Simulation summary

double perovskite LiSr₂ReO₆ (space group I4/m) was studied in r2SCAN meta-GGA, where its lithium phonon band centre equals 344 1/cm, its strontium phonon band centre equals 122 1/cm, its rhenium phonon band centre equals 196 1/cm and its oxygen phonon band centre equals 422 1/cm.
Within r2SCAN meta-GGA, Sr₃CaSn₄O₁₂ (space group Pm) is found to have a strontium phonon band centre of 142 1/cm, a calcium phonon band centre of 185 1/cm, a tin phonon band centre of 220 1/cm and an oxygen phonon band centre of 405 1/cm.
Within r2SCAN meta-GGA, BaAg₂Hg₂O₄ (space group P4/nbm) is found to have a silver phonon band centre of 100 1/cm, a barium phonon band centre of 87 1/cm, a mercury phonon band centre of 94 1/cm and an oxygen phonon band centre of 375 1/cm.
Within r2SCAN+rVV10, antifluorite dipotassium telluride is found to have a potassium phonon band centre of 104 1/cm and a tellurium phonon band centre of 70 1/cm.
Within r2SCAN meta-GGA, MnPdTiSe4 (space group Cm) is found to have a manganese phonon band centre of 143 1/cm, a palladium phonon band centre of 105 1/cm, a titanium phonon band centre of 199 1/cm and a selenium phonon band centre of 138 1/cm.
Within r2SCAN+U, CoPtIrO₆ (space group P3̄1c) is found to have a cobalt phonon band centre of 179 1/cm, a platinum phonon band centre of 192 1/cm, an iridium phonon band centre of 192 1/cm and an oxygen phonon band centre of 476 1/cm.
Sr₂CdZnO₂S₂ (space group P3m1) was studied in r2SCAN meta-GGA, where its strontium phonon band centre equals 133 1/cm, its cadmium phonon band centre equals 109 1/cm, its zinc phonon band centre equals 148 1/cm, its oxygen phonon band centre equals 375 1/cm and its sulfur phonon band centre equals 225 1/cm.
BaSrFe4O8 (space group P-31m) was studied in r2SCAN+U, where its barium phonon band centre equals 72 1/cm, its strontium phonon band centre equals 137 1/cm, its iron phonon band centre equals 279 1/cm and its oxygen phonon band centre equals 400 1/cm.